First-principles data

At the HSE level, an In vacancy near the interface of Al2O3 on cation-terminated In0.5Ga0.5As(001) (9.3 Å into the In0.5Ga0.5As from interface 2, the lower cation-terminated (001) face of In0.5Ga0.5As against Al2O3, at a site bonded to 4 As) (remark: one site in one model; one charge is only metastable; the defect moves or rebonds away from this site; this method missed its lab check) shows a transition level above valence band of In0.5Ga0.5As (+2/+1) of -0.19 eV, a transition level below conduction band of In0.5Ga0.5As (+2/+1) of 0.71 eV, a transition level above valence band of amorphous Al2O3 (+2/+1) of 1.68 eV and a transition level below conduction band of amorphous Al2O3 (+2/+1) of 3.75 eV.
According to HSE, In on P's site near the interface of pseudomorphic In0.5Ga0.5As on InP(001) (2.1 Å into the InP from interface 1, at a site bonded to 4 In) (remark: one site in one model; one charge is only metastable; this method missed its lab check) has a transition level above valence band of In0.5Ga0.5As (+2/+1) of -0.15 eV, a transition level below conduction band of In0.5Ga0.5As (+2/+1) of 0.66 eV, a transition level above valence band of InP (+2/+1) of 0.31 eV, a transition level below conduction band of InP (+2/+1) of 1.01 eV, a transition level above valence band of In0.5Ga0.5As (-1/-2) of 0.89 eV and a transition level below conduction band of In0.5Ga0.5As (-1/-2) of -0.38 eV.